{"compound": "KBiO₂", "space_group": "C2/c", "method": "HSE06@PBE", "calculated VBM–CBM gap [eV]": 2.89}
{"compound": "ordered AlP₀.₇₅As₀.₂₅", "space_group": "Amm2", "system": "+1.2% uniaxial strain along [010]", "method": "HSE", "calculated VBM–CBM gap [eV]": 2.07}
{"compound": "Hf₃MoC₄", "space_group": "R-3m", "method": "GGA-PBEsol", "calculated VBM–CBM gap [eV]": 0.00}
{"compound": "ordered SnS₁.₅Se₀.₅", "space_group": "P3m1", "system": "-1% biaxial strain in the (0001) plane", "method": "PBE0@PBE", "calculated VBM–CBM gap [eV]": 2.12}
{"compound": "ZrPtS4", "system": "sheet", "method": "HSE06@PBE", "calculated VBM–CBM gap [eV]": 1.47}
{"compound": "AgInW₂O₈", "space_group": "I-4", "method": "HSE06@PBE", "calculated VBM–CBM gap [eV]": 2.62, "measured": "AgInW2O8 (phase not stated): band gap = 3.12 eV"}
{"compound": "AlIn3O6", "space_group": "R3", "system": "-3% biaxial strain in the (10-10) plane", "method": "HSE06@PBE", "calculated VBM–CBM gap [eV]": 3.19}
{"compound": "δ′-Ti₂N", "system": "at 2.5 GPa", "method": "GGA-PBE", "calculated VBM–CBM gap [eV]": 0.00}
{"compound": "CrAlB₃", "space_group": "Cm", "method": "GGA-PBEsol", "calculated VBM–CBM gap [eV]": 0.00}
{"compound": "Ru₂NiAl₃", "space_group": "Pmmm", "method": "GGA-PBEsol", "calculated VBM–CBM gap [eV]": 0.00}
{"compound": "Hf2ZrTi2N5", "space_group": "Imm2", "system": "+3% biaxial strain in the (001) plane", "method": "GGA-PBEsol", "calculated VBM–CBM gap [eV]": 0.00}
{"compound": "CSi₇", "space_group": "Amm2", "system": "-0.5% uniaxial strain along [010]", "method": "GFN1-xTB (tight binding)", "calculated VBM–CBM gap [eV]": 0.00}
{"compound": "ZrVS₄", "space_group": "P-6m2", "system": "+1% biaxial strain in the (0001) plane", "method": "PBE+D3(BJ)", "calculated VBM–CBM gap [eV]": 0.00}
{"compound": "LaY₃O₆", "space_group": "P3m1", "method": "GGA-PBEsol", "calculated VBM–CBM gap [eV]": 3.99}
{"compound": "YHf₂Zr", "space_group": "P-6m2", "system": "at 0.5 GPa", "method": "GGA-PBEsol", "calculated VBM–CBM gap [eV]": 0.00}
{"compound": "Hf₂TaS₅Se", "space_group": "P3m1", "system": "+1% uniaxial strain along [1-100]", "method": "GGA-PBE", "calculated VBM–CBM gap [eV]": 0.00}